Simulation summary

At the DFT (r2SCAN) level, a random alloy of CoAl0.5Ga0.5 in Pm-3m shows an atomic volume of 11 Å³/atom.
At the r2SCAN+U level, Ba₃FeO₅ in Pnma shows an atomic volume of 18 Å³/atom.